Computed values

Within r2SCAN+U, LiSrCoF6 in No. 14 is found to have an electron occupation of the 3d subshell per cobalt atom of 6.6, a mean energy of the filled cobalt 3d states measured from the valence band edge of -4.20 eV, an electron occupation of the 2p subshell per fluorine atom of 5.7 and a mean energy of the filled fluorine 2p states measured from the valence band edge of -1.97 eV.